HISS gives a Pb$_\text{Sn}$ center in ZnGa$_{2}$SnN$_{4}$ [Pmm2, orthorhombic] (1 of 4 replaced) a calculated highest occupied to lowest unoccupied eigenvalue gap of 1.550 eV.
vdW-DF2 predicts that a Cl$_\text{i}^{0}$ center in La$_{2}$PbCl$_{2}$ [P$\bar{3}$m1, trigonal] (30-atom simulation cell) has a calculated highest occupied to lowest unoccupied eigenvalue gap of 0.000 eV.
HSE06 hybrid DFT predicts that a H$_\text{i}^{0}$ center in ordered HgSe$_{0.25}$Te$_{0.75}$ [Pmn2$_{1}$, orthorhombic] (32-atom simulation cell) has a calculated highest occupied to lowest unoccupied eigenvalue gap of 0.000 eV.
HSE06+D3(BJ) gives a Sb$_\text{S}$ center (site 3 of 5) in Sn$_{4}$PtS$_{10}$ [P$\bar{3}$m1, trigonal] (1 of 30 replaced) a calculated highest occupied to lowest unoccupied eigenvalue gap of 0.000 eV.
HISS gives a V$_\text{P}^{0}$ center in a sheet of CaPS$_{3}$ (40-atom simulation cell) a calculated highest occupied to lowest unoccupied eigenvalue gap of 1.730 eV, a net spin magnetic moment per cell of 1 μ_B and a maximum local spin moment of 0.200 μ_B.
HSE06 hybrid DFT predicts that a Hg$_\text{Cd}$ center in half-Heusler NaCdAs (12.5% Hg-doped) has a calculated highest occupied to lowest unoccupied eigenvalue gap of 0.000 eV.
GGA-PBEsol gives a Si$_\text{As}$ center (site 3 of 6) in GaBAs$_{2}$ [P3m1, trigonal] (1 of 24 replaced) a calculated highest occupied to lowest unoccupied eigenvalue gap of 0.000 eV.
HSE06 hybrid DFT predicts that a Ga$_\text{Si}$ center in CuInSiO$_{4}$ [Imma, orthorhombic] (1 of 6 replaced) has a calculated highest occupied to lowest unoccupied eigenvalue gap of 0.411 eV, a net spin magnetic moment per cell of 1 μ_B and a maximum local spin moment of 0.420 μ_B.
r2SCAN meta-GGA predicts that RbKPdBr4 [Pmmm] has a calculated highest occupied to lowest unoccupied eigenvalue gap of 1.496 eV.
DD-r²SCANH gives a V$_\text{Sr}^{0}$ center in Sr$_{2}$Nb$_{2}$O$_{7}$ [C2/m, monoclinic] (33-atom simulation cell) a calculated highest occupied to lowest unoccupied eigenvalue gap of 4.577 eV, a net spin magnetic moment per cell of 2 μ_B and a maximum local spin moment of 0.853 μ_B.
rVV10 predicts that HfSn$_{3}$S$_{8}$ [Pm, monoclinic] has a calculated highest occupied to lowest unoccupied eigenvalue gap of 0.047 eV.
HSEsol gives Ti$_{4}$AlN$_{3}$ MAX phase a calculated highest occupied to lowest unoccupied eigenvalue gap of 0.000 eV.